DFT results

## rutile tin dioxide, substitutional Zn on the Sn site complexed with substitutional F on the O site, charge 0, spin 1/2, about Cs symmetry, nucleus: Sn with 6 O at 2.01 to 2.08 Å, 4.71 Å from the atom with the most spin
HSE06 results
remark: the isotropic part lacks core polarization
Fermi contact term of the ¹¹⁹Sn hyperfine interaction: 13.7 MHz
¹¹⁹Sn dipolar hyperfine coupling T (A∥ = a_iso + 2T): 0.32 MHz